[r2SCAN+rVV10] C13H15ClINO2 (space group P-1): V/N = 10.5 Å^3/atom
[r2SCAN] Cu3Ti2Nb2O12 (space group C2/m): B/G = 2.06, longitudinal acoustic velocity = 8.38 km s⁻¹, transverse wave speed cT = 4.55 km s⁻¹, Debye velocity = 5.07 km s⁻¹, characteristic Debye temperature Θ = 683 K, minimum lattice thermal conductivity κ_min = 2.0 W m-1 K-1
[r2SCAN] Sc3TaAl8 (space group R3m): N(EF) = 0.37 per eV per atom
[r2SCAN+rVV10] TiNbTe4 (space group P2/m): E_form = -0.65 eV/atom